Simulation summary

| Compound | Symmetry | Method | Bulk modulus B [GPa] |
|---|---|---|---|
| orthorhombic Sn2Hf5 | Cmcm | r2SCAN | 112 |
| orthorhombic In3Pd2Ba | Cmcm | r2SCAN | 66 |